Calculated properties

GaSe8Ta4 (space group F-43m) by r²SCAN → D_calc 8.32 g/cc, energy relative to competing phases 6 meV per atom, E_coh per atom 5.10 eV/atom, electronic DOS g(E_F) 0.56 per eV per atom
Ag4Bi2O5 (space group Pnna) by r²SCAN → D_calc 8.48 g/cc, energy relative to competing phases 6 meV per atom, E_coh per atom 3.42 eV/atom
MoNb3Te8 (space group Pm) by optB86b-vdW → D_calc 7.41 g/cc, energy relative to competing phases 21 meV per atom, electronic DOS g(E_F) 0.73 per eV per atom
AgCd3InS5 (space group P1) by r²SCAN → D_calc 4.77 g/cc, energy relative to competing phases 5 meV per atom, E_coh per atom 3.03 eV/atom